Computed values

Gd_Si in sinoite (disilicon dinitride oxide) was studied in HSE06, where its Gd–O nearest-neighbour bond length for charge +3 equals 2.10 Å, its off-centre displacement of the Gd atom at charge +3 equals 2.46 Å, its Gd–O nearest-neighbour bond length for charge 0 equals 2.08 Å, its off-centre displacement of the Gd atom at charge 0 equals 0.98 Å, its Gd–O nearest-neighbour bond length for charge -1 equals 2.07 Å and its off-centre displacement of the Gd atom at charge -1 equals 0.42 Å.
Gd on Si's site in ZrSiO4 (I41/amd) was studied in HSE06, where its Gd–O nearest-neighbour bond length for charge 0 equals 2.05 Å, its off-centre displacement of the Gd atom at charge 0 equals 0.62 Å, its Gd–O nearest-neighbour bond length for charge -1 equals 2.07 Å and its off-centre displacement of the Gd atom at charge -1 equals 0.68 Å.
Gd_Ga in corundum-type gallium(III) oxide was studied in r2SCAN, where its Gd–O nearest-neighbour bond length for charge +1 equals 2.13 Å, its off-centre displacement of the Gd atom at charge +1 equals 0.34 Å, its Gd–O nearest-neighbour bond length for charge 0 equals 2.13 Å and its off-centre displacement of the Gd atom at charge 0 equals 0.28 Å.
Within DD-RSH-CAM, Gd_La in hexagonal lanthana (remark: this charge state isn't settled) is found to have a Gd–O nearest-neighbour bond length for charge -2 of 2.23 Å and an off-centre displacement of the Gd atom at charge -2 of 0.09 Å.
Within HSE06, Gd on Zr's site in ZrO2 (P42/nmc) (remark: this charge state isn't settled) is found to have a Gd–O nearest-neighbour bond length for charge +1 of 2.20 Å, an off-centre displacement of the Gd atom at charge +1 of 0.06 Å, a Gd–O nearest-neighbour bond length for charge -1 of 2.26 Å and an off-centre displacement of the Gd atom at charge -1 of 0.00 Å.
Gd on In's site in ZnInGaO4 (R3m) was studied in r2SCAN, where its Gd–O nearest-neighbour bond length for charge 0 equals 2.28 Å and its off-centre displacement of the Gd atom at charge 0 equals 0.19 Å.
Within r2SCAN, Gd on Sn's site in rutile SnO2 (P42/mnm) is found to have a Gd–O nearest-neighbour bond length for charge 0 of 2.14 Å, an off-centre displacement of the Gd atom at charge 0 of 0.23 Å, a Gd–O nearest-neighbour bond length for charge -1 of 2.20 Å and an off-centre displacement of the Gd atom at charge -1 of 0.01 Å.
Gd_Al in α-aluminum oxide was studied in DD-RSH-CAM, where its Gd–O nearest-neighbour bond length for charge +2 equals 2.10 Å, its off-centre displacement of the Gd atom at charge +2 equals 0.45 Å, its Gd–O nearest-neighbour bond length for charge +1 equals 2.09 Å, its off-centre displacement of the Gd atom at charge +1 equals 0.44 Å, its Gd–O nearest-neighbour bond length for charge 0 equals 2.07 Å and its off-centre displacement of the Gd atom at charge 0 equals 0.41 Å.